formula & system & functional & remark & Gibbs free energy change from the separated reactants to the product complex at 25 °C [kJ mol⁻¹] \\
\hline
Si-N bond breaking by F⁻(aq) in SiCN modeled as a Si(NH$_{2}$)$_{3}$-NHSi(CH$_{3}$)$_{3}$ cluster & 3 additional explicit H₂O, etchant at 1 mol L⁻¹, associative reaction path & ωB97M-V/C-PCM//B3LYP-D4 & this method missed its lab check & 22.6 \\